DFT results

At the LDA+U level, K2NiF4-type rubidium tetrafluoromanganate(II) shows a largest atomic spin magnetic moment of 4.664 μ_B.